Q: What does MACE-MPA-0 (machine-learned potential) give for Ag4Co3IrTe8 (R-3m) (remark: doubtful: the cell and its end members may not have kept one structure)?
A: The enthalpy of mixing ΔH_mix from the R-3m end members AgIrTe2 and AgCoTe2 is 12.80 meV atom⁻¹.